Computed values

We ran PBEsol on the (101̄1) surface plane of corundum-type V₂O₃ in R3̄c (6.0 Å film) and found that its γ_surf is 2.05 J/m2.

When the (001) surface plane of NiBi₂O₆ in P4₂/mnm (9.8 Å film) is calculated with r2SCAN (remark: doubtful), the γ_surf is 1.42 J/m2.

When the (100) surface of CsK2OsO4 in I-4m2 (6.4 Å film) is calculated with PBEsol, the γ_surf is 0.33 J/m2.

We ran PBEsol on the (100) surface of Pd8InAl2 in C2/m (6.4 Å film) and found that its γ_surf is 1.89 J/m2.

When the (100) surface plane of In₃Ga₂AsSb₄ in Imm2 (8.9 Å film) is calculated with PBEsol, the γ_surf is 0.48 J/m2.

When the (110) surface plane of ScTiPd₂ in P4/mmm (4.5 Å film) is calculated with HSE06 (remark: doubtful: it includes the strain energy of another functional's geometry), the γ_surf is 1.36 J/m2.

We ran PBEsol on the (100) surface plane of NbRu₃ in I4/mmm (3.8 Å film) and found that its γ_surf is 2.98 J/m2.

When the (112̄0) surface plane of RbNiBr₃ in P6₃/mmc (14.5 Å film) is calculated with r2SCAN (remark: not the ground state), the γ_surf is 0.16 J/m2.

When the (112̄0) surface plane of Ni₂SnSb in P6̄m2 (7.8 Å film) is calculated with LDA (remark: doubtful: it includes the strain energy of another functional's geometry), the γ_surf is 1.47 J/m2.

We ran LDA on the (112̄0) surface plane of CdZn₃S₄ in R3m (9.6 Å film) (remark: doubtful: it includes the strain energy of another functional's geometry) and found that its γ_surf is 0.52 J/m2.

We ran PBEsol on the (010) surface plane of CaNiAl in Pbcm (7.5 Å film) and found that its γ_surf is 1.47 J/m2.

When the (110) surface plane of YIrGe in Pnma (3.6 Å film) is calculated with PBEsol, the γ_surf is 1.82 J/m2.

When the (100) surface plane of Ca₃Ag₂Zn in Cmmm (12.8 Å film) is calculated with PBEsol, the γ_surf is 0.69 J/m2.

We ran HSEsol+SOC on the (010) surface plane of BaHOBr in Pnma (10.8 Å film) (remark: doubtful: it includes the strain energy of another functional's geometry) and found that its γ_surf is 0.33 J/m2.

When the (110) surface plane of half-Heusler LiZnAs in F4̄3m (8.3 Å film) is calculated with rev-vdW-DF2 (remark: doubtful: it includes the strain energy of another functional's geometry), the γ_surf is 0.64 J/m2.

When the (010) surface plane of WCrO₄ in Cmmm (6.7 Å film) is calculated with HSE06 (remark: not the ground state; doubtful: it includes the strain energy of another functional's geometry), the γ_surf is 0.85 J/m2.

We ran HISS on the (101) surface plane of ScTa₄Fe₅ in P4/mmm (8.9 Å film) (remark: doubtful: it includes the strain energy of another functional's geometry) and found that its γ_surf is 2.55 J/m2.

When the (110) surface plane of fcc RuH (9.8 Å film) is calculated with HISS (remark: doubtful: it includes the strain energy of another functional's geometry), the γ_surf is 2.57 J/m2.

When the (001) surface plane of Ti₆CoCu₅ in C2/m (12.6 Å film) is calculated with PBEsol, the γ_surf is 1.96 J/m2.

When the (110) surface plane of TiPdCuIn in F4̄3m (11.1 Å film) is calculated with PBEsol, the γ_surf is 1.65 J/m2.

We ran PET-MAD-S 1.6 (machine-learned potential) on the (001) surface plane of Ti₅NbRu₆ in Immm (6.5 Å film) and found that its γ_surf is 2.77 J/m2.

We ran r2SCAN on the (11-20) surface of Y2CuAs2 in P63/mmc (8.1 Å film) and found that its γ_surf is 1.40 J/m2.

We ran PBEsol on the (110) surface plane of YZr₂Ga in Cmcm (8.3 Å film) and found that its γ_surf is 1.65 J/m2.

When the (112̄0) surface plane of Ti₂PtAgAl₂ in P6̄m2 (8.8 Å film) is calculated with HSE03 (remark: doubtful: it includes the strain energy of another functional's geometry), the γ_surf is 1.73 J/m2.